According to r2SCAN, gallium substituting for arsenic in La2Ir4AsP3 [P-4m2] (1 out of 4) has an energy of substitution of 0.14 eV.